First-principles data

Q: What does r2SCAN give for CsSrH₃ (No. 221) ([001] axis strained uniaxially by -1%)?
A: The total energy per atom referenced to zero strain is 0.506 meV/atom and the longitudinal stress in uniaxial tension (+) or compression (−) is -0.470 GPa.

Task: estimate the rVV10 result for C₆Br₄O₆Ru₂ (No. 12) (shear strain of +1.2% between the [100] and [010] directions).
Answer: total energy per atom referenced to zero strain 0.048 meV/atom and τ_shear 0.068 GPa

Task: estimate the MACE-MPA-0 (machine-learned potential) result for Ir₆NiRu (No. 65) (biaxial ε∥ = +2.4%, (001) plane).
Answer: total energy per atom referenced to zero strain 35.19 meV/atom and avg. in-plane stress (+ = tension) 16.01 GPa

Q: What does r2SCAN give for Al₆C₃N₂ (No. 166) ([11̄00] axis strained uniaxially by -0.5%)?
A: The total energy per atom referenced to zero strain is 0.161 meV/atom and the longitudinal stress in uniaxial tension (+) or compression (−) is -1.150 GPa.

Q: What does SevenNet-l3i5 (machine-learned potential) give for V₁₁Mo (No. 71) ([010] axis strained uniaxially by -0.75%)?
A: The total energy per atom referenced to zero strain is 0.392 meV/atom and the longitudinal stress in uniaxial tension (+) or compression (−) is -1.237 GPa.

Task: estimate the rVV10 result for laitakarite (Bi₄Se₃) (No. 166) (biaxial ε∥ = +1%, (101̄0) plane).
Answer: total energy per atom referenced to zero strain 0.903 meV/atom and avg. in-plane stress (+ = tension) 0.466 GPa

Task: estimate the PBEsol result for CuC₂N₃ (No. 62) (biaxial ε∥ = +2%, (001) plane).
Answer: total energy per atom referenced to zero strain 0.165 meV/atom and avg. in-plane stress (+ = tension) 0.360 GPa

Task: estimate the r2SCAN result for Y₄HfRh₅ (No. 123) ([001] axis strained uniaxially by +1%) (remark: doubtful).
Answer: total energy per atom referenced to zero strain 0.910 meV/atom

Task: estimate the PBEsol result for TiNbN2 (P4/mmm) (-0.8% biaxial strain in the (001) plane) (remark: doubtful).
Answer: total energy per atom referenced to zero strain 3.077 meV/atom

Task: estimate the SevenNet-0 (machine-learned potential) result for YZnAl (No. 194) (-3.6% (0001) biaxial strain, out-of-plane dimension fixed).
Answer: total energy per atom referenced to zero strain 33.17 meV/atom and avg. in-plane stress (+ = tension) -7.739 GPa

Q: What does SevenNet-l3i5 (machine-learned potential) give for BeMn3Te4 (P-4m2) (+2.25% uniaxial strain along [110])?
A: The total energy per atom referenced to zero strain is 1.290 meV/atom and the longitudinal stress in uniaxial tension (+) or compression (−) is 0.627 GPa.

Task: estimate the rSCAN result for Ba2SnGeO6 (P4/mmm) (-1.2% biaxial strain in the (001) plane).
Answer: total energy per atom referenced to zero strain 4.252 meV/atom and avg. in-plane stress (+ = tension) -4.165 GPa